First-principles data

Compound & Symmetry & System & Method & Remark & Result \\
\hline
Ge5Si2Sn5 & Pm, no. 6 & Ge-site C (next to 2 Ge and 2 Sn), 1 in 10 & HSE06 & - & density of states within about 0.4 eV of the Fermi energy 0.079 states/eV per atom \\
MgCrPd6 & P4/mmm & neutral H interstitial, 32-atom cell, from the pure elements & r2SCAN & - & formation energy E_f -0.17 eV \\
Au2Zr & - & (100)-oriented film, about 7 Å thick, with Pd for the outermost Au & PBEsol & - & workfunction 4.01 eV \\
MoNi2Pt & I4/mmm, no. 139 & (100) surface, 5.6 Å film & HSE06 & - & calculated band gap E_g 0.00 eV \\
GaAl6Sb7 & R3m & neutral Sb vacancy (site 7 of 7), 42-atom cell & r2SCAN & - & M_tot per cell 1 μB; maximum local spin moment 0.148 μB \\
Hf2Pt12AlGa & I4/mmm & - & PBEsol & - & V/N 15.2 A^3/atom \\
KNa2Sb & - & (110)-oriented film, about 8 Å thick, with In for the outermost Na & r2SCAN & - & workfunction 2.63 eV \\
Cu6MnWSe8 & P-4m2 & neutral Se vacancy (next to 3 Cu and 1 Mn), 32-atom cell & PBEsol+DMFT & - & maximum dynamically screened moment of a d shell in the paramagnetic state 4.711 μB; largest instantaneous d-electron local moment 4.743 μB \\
MgNb2O8Ti & C2, no. 5 & neutral O vacancy defect (site 4 of 4), 24-atom cell & HSE06 & - & calculated max. energy gap near E_F 2.898 eV; calculated HOMO-LUMO energy gap ΔE_HL 0.899 eV \\
AuHf3Sb2Zr3 & P31m, no. 157 & - & r2SCAN & - & density of states within about 0.4 eV of the Fermi energy 0.572 states/eV per atom \\
Ba3O9Ta2Zr & P4/mmm, no. 123 & neutral O vacancy defect (site 3 of 4), 30-atom cell & PBEsol & - & density of states within about 0.4 eV of the Fermi energy 0.281 states/eV per atom \\
rock salt columbium carbide & - & C-site Cl, 1 in 16 & r2SCAN & - & density of states within about 0.4 eV of the Fermi energy 0.312 states/eV per atom \\
tialite (dialuminium titanium pentaoxide) & - & Al-site Pd, 25% Pd & HSE06 & - & calculated max. energy gap near E_F 1.951 eV; calculated HOMO-LUMO energy gap ΔE_HL 1.951 eV; M_tot per cell 1 μB; maximum local spin moment 0.585 μB \\
GaOZr3 & Cmcm, no. 63 & neutral O vacancy defect, 30-atom cell, from the pure elements & HSE06 & doubtful: it includes the strain energy of another functional's geometry & formation energy E_f 5.68 eV \\
CSb2Ti6 & Fm-3m, no. 225 & - & LDA & - & calculated band gap E_g 0.00 eV \\
MoV3 & Fm-3m, no. 225 & (110) surface, 6.4 Å film & r2SCAN & - & density of states within about 0.2 eV of the Fermi energy 1.320 states/eV per atom \\
pyrite-type plumbic oxide & - & Pb-site Bi, 1 in 16 & r2SCAN & - & cell length a 5.374 Å; average distance from the dopant site to its 6 nearest neighbors 2.143 Å; change in cell volume per atom 0.410 % \\
Br4HgPb2 & C2/m, no. 12 & (110) surface, 8.4 Å film & HSEsol & - & CBM depth below vacuum 3.22 eV \\
trilead tetraoxide & Pbam, no. 55 & Pb-site Lu (site 2 of 2), 1 in 12 & PBEsol & - & substitution energy -4.41 eV \\
NiZr3 & Cmcm, no. 63 & Ni-site Cu, 1 in 6 & r2SCAN+rVV10 & - & density of states within about 0.4 eV of the Fermi energy 1.035 states/eV per atom \\
F5Pd & C2/c, no. 15 & neutral Pd vacancy defect, 36-atom cell & rVV10 & - & density of states within about 0.4 eV of the Fermi energy 0.899 states/eV per atom \\
MgPbS3Sn & P3m1, no. 156 & (11-20) surface, 5.9 Å film & LDA & - & ionization potential (IP) 4.58 eV \\
InO3Ta & C2/m, no. 12 & - & MS1 & doubtful: it includes the strain energy of another functional's geometry & formation energy from the elements -2.23 eV/atom \\
AuCuPd5Sn & Amm2, no. 38 & - & BLYP & - & density of states within about 0.4 eV of the Fermi energy 0.473 states/eV per atom \\